formula  space group  system  functional  remark  result
ordered GeS<sub>0.5</sub>Se<sub>0.5</sub>  Pmm2, #25  -  GGA-PBEsol  doubtful: it includes the strain energy of another functional's geometry  E<sub>f</sub> -0.2 eV per atom
ordered Sn<sub>0.25</sub>Si<sub>0.75</sub>  P-4m2, #115  -  GGA-PBEsol  -  elastic constant C<sub>44</sub> 55.52 GPa
Sc4YAl2N7  R3m  at 4 GPa  PET-OMAD-S (machine-learned potential)  -  volume per atom 11 Å^3/atom
PbGeSe<sub>3</sub>  P3m1, #156  biaxial ε<sub>∥</sub> = +3%, (0001) plane  r2SCAN+rVV10  doubtful: it relaxed to a cell whose proportions differ from the given one's by over 8%  volume per atom 25 Å^3/atom
ordered InP<sub>0.5</sub>Sb<sub>0.5</sub>  Pmm2, #25  -  PET-OMAD-S (machine-learned potential)  -  E<sub>f</sub> -0.1 eV per atom
Al4TeSe2S  -  sheet  r²SCAN  doubtful  electron affinity (EA) 3.9 eV
ordered Si<sub>0.5</sub>Ge<sub>0.5</sub>O<sub>2</sub>  Cmmm, #65  -  SevenNet-0 (machine-learned potential)  -  volume per atom 9 Å^3/atom
ordered PtS<sub>0.5</sub>Se<sub>1.5</sub>  Cm, #8  biaxial ε<sub>∥</sub> = -1.6%, (100) plane  optB88-vdW  doubtful  density of electronic states g(E) within roughly 0.2 eV on either side of the Fermi level 0.189 states/eV per atom